First-principles data

Calculations on the band of the Si-H stretch of SiH bonded to Ge and two Si (one mode per cell) at the reacting site after the step Si2H6(g) → Si2H5* + H* (at two bonded surface atoms (bare Ge and bare Ge)) on Si(110) with adsorbed H covering the rest of the surface (simulation cell of 1.3 nm²) with rev-vdW-DF2 (remark: the product may have lower forms) yield a harmonic wavenumber of 2071 cm-1.